First-principles data

Compound  Space group  Case  Method  Remark  Result
La4IrCu3  Pmm2  -  r2SCAN meta-GGA  -  plasma frequency ω$_p$ 3.34 eV; v$_F$,rms 3.63 ×10⁵ m/s; ρλ 17.2 ×10⁻¹⁶ Ω m²; ω$_p$,min 2.55 eV; ħω_p (max) 3.88 eV; product of bulk resistivity and mean free path (ρ$_{0λ}$) along the optimal axis 13.0 ×10⁻¹⁶ Ω m²
rhombohedral Sn$_4$Sb$_3$  R$\bar{3}$m, rhombohedral  -  r2SCAN+rVV10  -  imaginary part of the dielectric constant due to interband transitions at 0.5 eV 42; imaginary part of the dielectric constant due to interband transitions at 0.75 eV 88; imaginary part of the dielectric constant due to interband transitions at 1 eV 154; imaginary part of the dielectric constant due to interband transitions at 1.25 eV 92; imaginary part of the dielectric constant due to interband transitions at 1.5 eV 55; imaginary part of the dielectric constant due to interband transitions at 2 eV 28
tetragonal Rh$_8$Sn  I4/mmm, tetragonal  -  r2SCAN meta-GGA  -  plasma frequency ω$_p$ 4.40 eV; v$_F$,rms 2.86 ×10⁵ m/s; ρλ 8.07 ×10⁻¹⁶ Ω m²; ω$_p$,min 4.25 eV; ħω_p (max) 4.68 eV; product of bulk resistivity and mean free path (ρ$_{0λ}$) along the optimal axis 6.99 ×10⁻¹⁶ Ω m²
monoclinic La$_6$Mg$_2$Ag  C2/m, monoclinic  -  r2SCAN meta-GGA  -  (ρλ)_max (worst transport axis) 30.9 ×10⁻¹⁶ Ω m²
tetragonal Sc$_3$TiCo$_4$  P4/mmm, tetragonal  -  r2SCAN meta-GGA  -  Fermi-level density of states 0.36 per eV per atom
CoGa2S4  I-42m  -  r2SCAN meta-GGA  -  maximum spin moment within an atomic sphere 2.32 μB
rhombohedral Cu$_4$SnP$_{10}$  R3m, rhombohedral  -  r2SCAN meta-GGA  -  mean atomic volume 18.1 A^3/atom
orthorhombic NaIn$_2$I$_3$  Immm, orthorhombic  -  r2SCAN+rVV10  -  calculated min. direct gap (incl. SOC) 1.99 eV
trigonal ScAlIrO$_6$  P$\bar{3}$1c, trigonal  -  r2SCAN meta-GGA  -  CBM effective mass 7.70 m₀
Sc5HfIn3  P63/mcm  -  r2SCAN meta-GGA  -  saturation magnetic polarisation J$_s$ 0.089 T; spin polarization at the Fermi level 72 %
cubic AgPdTe  F$\bar{4}$3m, cubic  -  r2SCAN meta-GGA  -  optical dielectric constant (real part, 633 nm) 1.4; absorptive part ε$_2$ of the complex permittivity for 633 nm light 2.5
orthorhombic C$_4$H$_6$ClN$_3$O$_5$  Pca2$_1$, orthorhombic  -  r2SCAN+rVV10  -  electric field gradient V$_{zz}$ at Cl -0.68 ×10²¹ V/m²; (V$_{xx}$ − V$_{yy}$)/V$_{zz}$ at the Cl site 0.77; magnitude of C$_Q$(Cl) 1.34 MHz; position of the highest-frequency peak in the chlorine NQR spectrum 0.735 MHz
Fr2RbEuF6  Fm-3m  -  r2SCAN shifted to the HSE06 gap  -  zero-frequency electronic refractive index 1.44; electronic contribution to the dielectric constant 2.08; optical constant n at 589 nm 1.45; Abbe number (ν$_d$) 120; threshold energy for direct absorption of 1 per micrometer 5.30 eV; calculated onset energy in excess of the band gap E$_g$ 0.02 eV
monoclinic C$_{17}$H$_{19}$ClN$_2$O$_3$  C2, monoclinic  -  r2SCAN+rVV10  -  electric field gradient V$_{zz}$ at N -4.00 ×10²¹ V/m²; (V$_{xx}$ − V$_{yy}$)/V$_{zz}$ at the N site 0.09; magnitude of C$_Q$(N) 1.98 MHz; position of the highest-frequency peak in the nitrogen NQR spectrum 1.53 MHz; electric field gradient V$_{zz}$ at Cl 2.25 ×10²¹ V/m²; (V$_{xx}$ − V$_{yy}$)/V$_{zz}$ at the Cl site 0.12
Ti5Zn2C3  R-3m  -  r2SCAN meta-GGA  -  formation enthalpy -0.71 eV/atom
VCoNi2  P4/mmm  -  r2SCAN meta-GGA  -  V atomic magnetic moment μ(V) 0.87 μB; Co atomic magnetic moment μ(Co) -0.99 μB
NiTa2Te2O10  P-1  -  HSE06 hybrid DFT  -  calculated E$_g$ (direct) 4.43 eV; calculated band-gap energy (incl. SOC) 4.34 eV
orthorhombic MgZrAu$_4$  Cmmm, orthorhombic  -  r2SCAN meta-GGA  metallic, and in good metals electrons carry most of the heat  Pugh's ductility index (B/G) 2.97; longitudinal wave speed c$_L$ 3.79 km s⁻¹; sound velocity v$_T$ (shear mode) 1.83 km s⁻¹; average sound velocity 2.05 km s⁻¹; T$_{Debye}$ 233 K; glass limit of κ$_{lat}$ 0.60 W/mK
trigonal VMnFe  P3m1, trigonal  -  r2SCAN meta-GGA  -  V 3d orbital occupancy per atom 3.9; band center ε_3d − E$_F$ of occupied V states -2.19 eV; Mn 3d orbital occupancy per atom 5.9; band center ε_3d − E$_F$ of occupied Mn states -2.25 eV; Fe 3d orbital occupancy per atom 6.8; band center ε_3d − E$_F$ of occupied Fe states -2.48 eV
KMgAlF6  Imma  -  r2SCAN meta-GGA  -  b-axis hole effective mass 3.2 m₀; m*$_h$,∥c 12 m₀; m$_h$* (∥ a) 27 m₀
K2CeYSe4  P2/m  -  r2SCAN+rVV10  -  Y–Se nearest-neighbor distance 2.89 Å; Ce–Se nearest-neighbor distance 2.97 Å; K–Se nearest-neighbor distance 3.26 Å
monoclinic NaAcSn$_2$Br$_8$  P2/m, monoclinic  recoil-free γ-ray resonance absorption by tin-119  r2SCAN+rVV10  -  Sn Mössbauer isomer shift with respect to CaSnO$_3$ or SnO$_2$ 4.22 mm/s; nuclear quadrupole splitting of Sn 0.24 mm/s; electric field gradient V$_{zz}$ at Sn -2.81 ×10²¹ V/m²; (V$_{xx}$ − V$_{yy}$)/V$_{zz}$ at the Sn site 0.40
NbGe  P213  -  r2SCAN meta-GGA  -  bulk modulus 170 GPa
monoclinic Ca$_4$MnFe$_3$O$_{10}$  P2$_1$/c, monoclinic  -  r2SCAN+U  -  Mn 3d orbital occupancy per atom 4.9; normalized first moment of the occupied Mn 3d projected density of states about the VBM -3.36 eV; Fe 3d orbital occupancy per atom 5.7; normalized first moment of the occupied Fe 3d projected density of states about the VBM -5.62 eV; O 2p orbital occupancy per atom 5.3; normalized first moment of the occupied O 2p projected density of states about the VBM -2.82 eV